DFT results

Compound  Symmetry  Functional  Result
tetragonal MnRbCl2Br  I4/mcm  SOGGA  largest local spin magnetic moment μ_spin 4.292 μ_B
monoclinic V2NiCuO7  Cc  DFT (PBEsol)  vt (polycrystal) 2.794 km/s; θD from elastic constants 397.6 K